Calculated properties

Within DFT (r2SCAN), Ca7Y5Os4O24 (calcium yttrium osmium oxide) in P1 is found to have a bulk modulus K of 160 GPa. The (0001) facet of intermetallic Ca2Os3Rh in P63/mmc (slab: large) was studied in RPBE, where its energy of nitrogen adsorption with the revised Perdew–Burke–Ernzerhof (RPBE) functional equals -0.49 eV, its energy of oxygen adsorption with the revised Perdew–Burke–Ernzerhof (RPBE) functional equals -0.43 eV and its difference in energy of adsorption (N minus O) at the GGA-RPBE level equals -0.07 eV. Ni(NO3)2 in P-1 was studied in r2SCAN+U+rVV10, where its G equals 11 GPa and its tensile modulus equals 30 GPa. SrCa2SbI3 in P4/mmm was studied in DFT (r2SCAN), where its cell volume per atom equals 39 A^3/atom. Within r2SCAN+U, NiMo2O7 (nickel molybdenum oxide) in P21212 is found to have a cell volume per atom of 15 A^3/atom. Within DFT (r2SCAN), the (10-12) surface of Hf3Nb4N8 in P63/mmc is found to have an E_surf of 2.5 J m-2. Within DFT (r2SCAN), the (111) facet of intermetallic TiV4MnRu2 in P4/mmm is found to have an E_surf of 2.8 J m-2. ZnBe4PoTe4 in R3m was studied in r2SCAN+rVV10, where its magnetization M equals 0.0 μB/atom. PbZn2(PO4)2 in P21/c was studied in DFT (r2SCAN), where its bulk modulus K equals 57 GPa. Within DFT (r2SCAN), Hf5Si3 (hafnium silicide) in P63/mcm is found to have a bulk modulus K of 147 GPa. Within DFT (r2SCAN), ZnGa11N12 in P31m is found to have a formation energy from the elements of -0.5 eV per atom. CsAlTe2 (cesium aluminum telluride) in I4/mcm was studied in r2SCAN+rVV10, where its bulk modulus K equals 21 GPa.